rhombohedral C1 Hf1 N1 Nb1 (R3m), Zr-for-Nb substitution, 1 in every 7 substituted by PBEsol -> cell parameter a 3.173 Å, lattice parameter c 15.64 Å, mean distance between the dopant and its 6 nearest neighbours 2.264 Å, per-atom volume change ΔV/V0 1.020 %
Mg2CdZnO4 (Pmm2), B substituting for Zn, 1 in 4 by PBEsol (remark: doubtful) -> net spin magnetization integrated over the cell 0.328 μB, maximum site-projected spin moment 0.016 μB
monoclinic Bi2 Ge2 Te5 (Cm) by PBEsol (remark: doubtful: the gap is so narrow that the bands may be inverted) -> electron band mass 0.17 m_0
low quartz (SiO2), (0001) face, 7.4 Å thick by PET-MAD-S 1.6 (machine-learned potential) -> surface energy σ 2.5 J/m²; vs measured: SiO2 (quartz, P3121): mean surface energy 0.78 J/m² (powder)
HfSe2 (P-3m1), Br substituting for Se, under -0.75% of biaxial strain in the (0001) plane, 25% Br by PBE+D3(BJ) -> cell parameter a 3.687 Å, lattice parameter c 6.180 Å, mean distance between the dopant and its 3 nearest neighbours 2.762 Å, per-atom volume change ΔV/V0 1.374 %
tetragonal Hf1 N3 Ti2 (I4/mmm) by PET-MAD-S 1.6 (machine-learned potential) (remark: without LO-TO splitting) -> highest optical phonon frequency at Γ 577 cm-1
monoclinic Bi1 Cl4 Na1 (C2/m) by LDA (remark: without LO-TO splitting) -> highest optical phonon frequency at Γ 249 cm-1
monoclinic Bi4 S5 Te1 (C2/m) by PBE+D3(BJ) -> mass per unit volume 6.964 g/cc, average nearest-neighbour interatomic distance 2.800 Å, cell parameter a 18.78 Å, length of lattice vector b 4.080 Å, lattice parameter c 7.051 Å, angle between the a and c axes of the conventional cell 97.39 °